Simulation summary

[r²SCAN] TiGeTe (space group P4/nmm): magnetic moment = 0.00 Bohr magnetons per atom
[HSE06] Cs2Ge2Te5 (space group C2/c): calculated energy gap = 1.69 eV